First-principles data

We ran r²SCAN on Ga₂AgAsSe₂ (space group I4̄m2, no. 119) and found that its theoretical minimum vertical gap between the valence and conduction bands is 0.35 eV. When RhLaGe₂ (space group Cmcm, no. 63) is calculated with phonons alone in r²SCAN, at 300 K, the r2SCAN electron mean free path at room temperature is 5.0 nm. We ran HSEsol, of the electrons alone, at long wavelengths on Tl2SeCl6 (space group Fm-3m) and found that its birefringence is 0.000 and its optical index n is 2.087. When Al₂Zn₄O₇ (space group P6₃/mmc, no. 194) is calculated with HSE06, the theoretical energy gap is 3.31 eV. When GaMg₂CuS₄(120) surface (space group Pmn2₁, no. 31) is calculated with r²SCAN, the surface energy σ is 0.57 J/m^2. We ran r²SCAN, with PBEsol+U's ε∞ on wurtzite-stannite MnCu₂SiS₄ and found that its highest Γ-point phonon frequency including LO–TO splitting is 533 cm-1. We ran r²SCAN on K2Pt3SnSe6 (space group P-3m1) and found that its incompressibility is 27 GPa. When Hg₅Ac₂ (space group Ibam, no. 72) is calculated with r²SCAN, for the best-conducting or the mean polarisation, the lowest plasmon energy for the electric field along the most conductive direction or averaged over directions is 8.79 eV.